{"formula": "NaCd2GaSe3S", "sg": "Cm", "xc": "DFT (PBEsol)", "remark": "without LO-TO splitting", "highest Γ-point phonon frequency [cm^-1]": 333}